First-principles data

An In atom (neighbours O at 2.09, 2.12, 2.19, 2.21, 2.26 and 2.52 Å; nearest metal Zn at 3.13 Å; 6.17 Å from the defect) at an O vacancy holding one H (charge 0; as H on metal; the missing O was bonded to 2 In and 2 Zn; nearest metals Zn at 1.8 Å, Zn at 2.1 Å, In at 2.5 Å, In at 2.8 Å and In at 3.1 Å) in amorphous indium-zinc oxide (2:1 In:Zn) was studied in LAK on r2SCAN geometries (remark: a learned potential made the glass; it may ionize in a larger cell; this form is never the stable one in HSE06), where its site-projected s spin magnetisation (PAW sphere) equals 0.002 electrons, its p-projected spin density integrated over the atomic PAW sphere equals 0.001 electrons and its atomic d spin population ρd within the PAW radius equals 0.000 electrons.
interstitial Mg in amorphous Na₂Si₂O₅ (midgap Fermi level) was studied in PBEsol on r2SCAN geometries (remark: not checked against measurements; a learned potential made the glass), where its most stable charge state equals 2 e.
Ga on the P site in InP (charge 0, spin 1, about C3v symmetry, nucleus: P with 4 In at 2.53 to 2.56 Å, 4.34 Å from the atom with the most spin, mean of 3 alike) was studied in PBEsol on HSE06 geometries (remark: the ground state is unsure), where its atomic spin population (Voronoi partitioning) equals 0.028 electrons.
Zn diffusion along the coincidence interface of Mo(001) with TiN(001) (8:9 lattice match, 45° rotation, strains of -0.7% and -0.7% in TiN) was studied in DFT (r2SCAN) (remark: this method missed its lab check; an idealized interface), where its relative energy of substitutional Zn, referenced to the most stable Zn state there equals 0.00 eV.
An O atom (bonded to 2 In and 1 Ga; 2.97 Å from the defect) at an O vacancy holding two H (charge 0; as two H on metals; the missing O was bonded to 2 In and 2 Ga; nearest metals Ga at 2.2 Å, In at 2.3 Å, In at 2.4 Å, Ga at 2.5 Å and In at 3.4 Å) in amorphous oxide with a metal composition of In:Ga:Zn = 2:3:1 was studied in LAK on r2SCAN geometries (remark: such values missed their lab check; a learned potential made the glass), where its ¹⁷O C_Q equals 4.23 MHz.
The band of the antisymmetric C-H stretch of CH3 bonded to Si (6 modes per cell) at the reacting site before the step O-SiMe3* + SiH(NMe2)3 → O-SiH(NMe2)2* + SiMe3(NMe2) (earlier: SiMe3(NMe2) binds at O-H and loses NMe2 as HNMe2) on α-cristobalite SiO₂(101) surface with 4.9 single silanol groups per nm² (1.6 nm² surface cell) was studied in DFT-PBEsol (remark: not checked against measurements), where its out-of-plane IR intensity per cell equals 7.7 km/mol.
An ordered monolayer of the thiol C6H6S (R-SH → RS* + ½ H2, R = phenyl) on bare RuAl(110) was studied in BEEF-vdW on rev-vdW-DF2 geometries (remark: not checked against measurements; r2SCAN+rVV10's magnetism here may be an artefact; a small difference, which magnifies errors; at one density or more, a ring has leant over, and binds through its carbons), where its incremental reaction energy per added molecule (3.19 → 3.99 nm⁻², negative if exothermic) equals -0.3 eV.
Within r2SCAN+rVV10, one adsorbed Re atom on an Mo(110) substrate (not reacted with the substrate) (remark: this method missed its lab check) is found to have an E_bind vs. free atom (> 0 if bound) of 6.51 eV.
A Si atom (bonded to 3 N at 1.75 to 1.79 Å and 1 Si at 2.43 Å; 1.5 Å from the defect's centre; 0.5 Å into the amorphous Si3N4 from the interface) at an O vacancy (charge 0; 0.3 Å into the amorphous Si3N4 from the interface) in a stack of SiO₂ on the Si₃N₄ substrate was studied in HSE06 ΔSCF (remark: atoms' shifts narrowly missed their lab check; one small model of the interface; the frozen core made Si's shifts 12% too large in test molecules), where its Si 2p chemical shift from the average binding energy in the bulk-like region of the amorphous Si₃N₄ in the absence of the defect equals 0.04 eV.
Within DFT (r2SCAN), a Si vacancy near the interface of nitrided SiO2 on Si0.75Ge0.25(110) strained to Si (8.5 Å into Si₀.₇₅Ge₀.₂₅ from interface 1, local environment 3 Ge + 1 Si) (remark: one site in one model; the same calculation in HSE06 missed its lab check) is found to have an ε(0/-1) − E_VBM, Si₀.₇₅Ge₀.₂₅ of 0.29 eV.
Within hybrid DFT (HSE06), a C atom (bonded to 1 C at 1.65 Å and 3 Si at 1.91 to 1.95 Å; bonded to the added C; 5.5 Å into the 4H-SiC from the interface) at C on Si's site (charge 0; 6.8 Å into the 4H-SiC from the interface) in a stack of SiO₂/4H-SiC(11-20) structure after nitridation (remark: one small model of the interface) is found to have a q_IAO(C) in the ground state of -0.76 e.
A Ga atom (bonded to 5 O at 1.82 to 2.31 Å) in amorphous gallium-zinc oxide (5:1 Ga:Zn) (pristine structure from quench run 4) was studied in HSE06 on r2SCAN geometries (remark: such values missed their lab check; a learned potential made the glass), where its C_Q (e²qQ/h) of ⁷¹Ga equals 24.4 MHz.
An In atom (with a share of the trapped electrons; neighbours O at 2.12, 2.15 and 2.18 Å; nearest metal Zn at 2.76 Å; 1.23 Å from the defect) at an O vacancy (charge 0; the missing O was bonded to 2 In and 1 Zn; nearest metals In at 1.2 Å, In at 2.1 Å, Zn at 2.2 Å, Zn at 3.1 Å and In at 3.4 Å) in amorphous In-Zn oxide (In:Zn = 5:1) was studied in DFT (r2SCAN) (remark: such values missed their lab check, which had only other elements; a learned potential made the glass), where its C_Q(¹¹⁵In) equals 196 MHz and its asymmetry ηQ of the quadrupole coupling tensor equals 0.14.
Within HSE06 on r2SCAN geometries, a Zn atom (bonded to 4 O; 2.71 Å from the defect) at an O vacancy with one H 2.6 Å away (charge +1; as H on metal; the missing O was bonded to 1 In and 3 Zn; the metals nearest to the vacant site are Zn at 2.4 Å, Zn at 2.6 Å, Zn at 2.7 Å, In at 2.9 Å and Zn at 3.1 Å) in amorphous indium-zinc oxide (1:5 In:Zn) (remark: such values missed their lab check; a learned potential made the glass; includes a lasting rearrangement of the glass) is found to have a C_Q(⁶⁷Zn) of -35.6 MHz.
a (001) superlattice of perovskite CaTiO3 and CaZrO3 (1 and 1 cation planes in turn, stress-free, space group P21) was studied in r2SCAN+rVV10 (remark: not checked against measurements), where its O character of the VBM equals 0.96, its CBM Ti fraction equals 0.91 and its CBM O fraction equals 0.07.
Within rev-vdW-DF2, the band of the antisymmetric Ti-O stretch of O bonded to Si and three Ti (2 modes per cell) at the reacting site after the step O-H* + SiMe3(NMe2) → O-SiMe3* + HNMe2 on TiN(111) surface with a complete O layer in place of the next N layer and H on a third of the O atoms (0.9 nm² surface cell) (remark: not checked against measurements; an idealized termination; the product may have lower forms; less sure, as it couples to atoms that were held) is found to have an out-of-plane IR intensity per cell of 0.0 km/mol.